Simulation summary

TiSn3S8 (space group #166) was studied in PW91, where its computed energy gap equals 0.5 eV.
Within vdW-DF, AgO4I (space group #121) (remark: without LO-TO splitting) is found to have a highest optical phonon frequency at Γ of 647 1/cm.
Al2NP (space group #156) (+2.4% strain applied along the [1-100] axis) was studied in PBE0 (remark: doubtful: the step to a band edge, which was taken from another method's bands, may not hold here), where its computed energy gap equals 0.0 eV.
YScAs2 (space group #123) was studied in r²SCAN, where its density of states N(E) averaged over approximately EF ± 0.2 eV equals 0.087 states/eV per atom.
Within PBEsol, caesium hexafluoroarsenate (space group #148) (using the RbAsF6 cell parameters) is found to have an average electron effective mass of 0.92 m₀.
beta-NiZn (space group #221) was studied in PBE+rVV10L, where its density of states N(E) averaged over approximately EF ± 0.2 eV equals 0.594 states/eV per atom and its mean carrier speed at the Fermi energy equals 4.449 10⁵ m/s.
Within r²SCAN, MgS (space group P63mc) (-1.2% biaxial strain in the (0001) plane) is found to have a computed energy gap of 4.4 eV.
TiSiC2 (space group #156) ((0001)-plane biaxial strain: +1%) was studied in LDA, where its energy relative to the unstrained structure equals 1.838 meV atom⁻¹ and its ⟨σ∥⟩ (tension positive) equals 2.796 GPa.
titanium(IV) oxide (space group #227) (under 4.5 GPa) was studied in GFN1-xTB (tight binding), where its average electron effective mass equals 1.60 m₀. In experiments on TiO2 (anatase, I41/amd) at ambient pressure, the electron mass is 1 m_e (smallest effective mass, slightly oxygen-deficient).
Within PBEsol, SrTi2SnS6 (space group #123) (under 2 GPa) is found to have a computed energy gap of 0.0 eV.
Within PBEsol, InGaAl4N6 (space group #8) is found to have an average electron effective mass of 0.24 m₀.
VMo3C2 (space group #7) ((001)-plane biaxial strain: +1%) was studied in LDA, where its computed energy gap equals 0.0 eV.
Within PBE, Al4As3P (space group P-43m) is found to have a cell length a of 5.674 angstrom, a crystallographic density Dx of 3.305 g cm⁻³ and a mean nearest-neighbour distance of 2.434 angstrom.
Within PBEsol, KTiSe2 (space group #160) is found to have a density of states N(E) averaged over approximately EF ± 0.2 eV of 0.499 states/eV per atom, a mean carrier speed at the Fermi energy of 2.186 10⁵ m/s, a spin polarization P close to the Fermi level of 35.79 % and a max. atomic spin moment ms of 0.604 Bohr magnetons.
CdZn3O4 (space group #156) was studied in PBE, where its cell length a equals 3.347 angstrom, its cell parameter along the c axis equals 11.02 angstrom, its crystallographic density Dx equals 5.788 g cm⁻³ and its mean nearest-neighbour distance equals 2.013 angstrom.
Pt2ZnAg (space group #123) was studied in PBE (remark: without LO-TO splitting), where its highest optical phonon frequency at Γ equals 195 1/cm.